{"formula": "O vacancy with 2 N in place of 2 O beside it near the interface of amorphous Al2O3 on β-Ga2O3(-201)", "case": "1.1 Å into the a-Al₂O₃ from interface 1", "xc": "hybrid DFT (HSE06)", "remark": "one site in one model; a lower structure may be missing; involves a charge at which two N have bonded as N2 or its anion; the defect moves or rebonds away from this site; includes a wider rearrangement of the stack; not checked against measurements", "passivation reaction energy (negative if exothermic) exchanging atoms with N2 molecules and O2 molecules (Fermi level at mid-gap of β-Ga2O3) [eV]": 5.55}
{"formula": "O vacancy with 2 N in place of 2 O beside it near the interface of amorphous HfO₂ on amorphous In₂O₃", "case": "2.0 Å into the a-HfO₂ from interface 1", "xc": "hybrid DFT (HSE06)", "remark": "one site in one model; a lower state of another sort isn't counted; a lower structure may be missing; the defect moves or rebonds away from this site; a nearby site is lower; an unsure charge correction; not checked against measurements", "ΔE of passivation exchanging atoms with molecular N₂ and O₂ (negative means exothermic), EF = midgap of amorphous In₂O₃ [eV]": 4.71}